CaLaAgF6 [P3] by r²SCAN -> strongest infrared line 218 cm-1, strongest infrared line's intensity 717 km/mol, total infrared intensity 2444 km/mol, highest polar longitudinal frequency 426 cm-1